- SnCu$_2$TeS$_2$ (Imm2): r2SCAN bulk modulus 64 GPa
- CdBa (Pm$\bar{3}$m): r2SCAN bulk modulus 22 GPa